Computed values

compound  system  method  remark  net spin moment (charge state 0) [μB]  length of the Si atom's shortest bond, to Si (charge state 0) [Å]  intrinsic atomic orbital (IAO) charge of the Si atom (charge state 0) [e]
Si on C's site near the interface of SiO2 on 4H-SiC(11-20)  3.8 Å into the 4H-SiC from interface 1, at a site bonded to 4 Si  DFT-HSE06  one site in one model  0.00  2.147  -0.27